Calculated properties

MoSeTe (P2_1/m, monoclinic), nanosheet, 5L by PBE+D3(BJ) -> energy of cleavage 0.56 J m⁻²
Sn3S4Se2 (C2/m), sheet, 1 layer by vdW-DF-C09 -> energy of cleavage 0.36 J m⁻²
indium monotelluride (P6_3/mmc, hexagonal), nanosheet, 2L by LDA -> energy of cleavage 0.17 J m⁻²
HfZr2Se6 (R-3), sheet, 3 layers by r2SCAN+D3(BJ) -> energy of cleavage 0.36 J m⁻²
NiClBr (R3m, rhombohedral), nanosheet, 2L by PET-OMat-S+D3(BJ) (machine-learned potential) -> energy of cleavage 0.29 J m⁻²
1T-tin diselenide (P-3m1, trigonal), nanosheet, 5L by PBE+D3(BJ) -> energy of cleavage 0.38 J m⁻²
3R-molybdenum disulfide, nanosheet, 4L by r2SCAN+D3(BJ) -> energy of cleavage 0.46 J m⁻²
BN (P-6m2), sheet, 1 layer by r2SCAN+rVV10 -> energy of cleavage 0.36 J m⁻²